According to ωB97M-V//ωB97X-D3(BJ), gaseous Co(CO)2(NO)(PH3) (name: dicarbonyl(nitrosyl)(phosphine)cobalt) (remark: not checked against measurements; the double hybrid and the other functionals disagree; spin-contaminated) has a vertical electron affinity of 0.24 eV.
According to r2SCAN, Y-Ta co-doped m-ZrO2 (P21/c), 6.25 cat% Y and 6.25 cat% Ta (fully relaxed, single Zr28Y2Ta2O64 SQS) (remark: not checked against measurements) has a shortest edge of the pseudocubic cell of 5.159 Å, a middle edge of the pseudocubic cell of 5.230 Å and a longest edge of the pseudocubic cell of 5.335 Å.